We ran DFT-r2SCAN on infinite-layer LaNiO₂ (-0.8% biaxial strain parallel to (001)) (remark: doubtful) and found that its volume is 13.0 Å³ per atom.
We ran DFT-HSE06 on MgLaNO [P4/mmm] and found that its calculated minimum direct band gap is 1.621 eV.